First-principles data

Br6 K1 Sc2 (P-31m) by LDA -> DOS within ~0.2 eV of EF 1.118 states/eV per atom
Ca2YFe3O8 (P4/mmm) by PET-OMat-S (machine-learned potential) -> C44 19.95 GPa, Poisson's ratio (Hill) 0.348, longitudinal sound speed in the polycrystalline material 6.593 km/s, vt (polycrystal) 3.186 km/s, Debye temperature derived from elastic moduli 457.8 K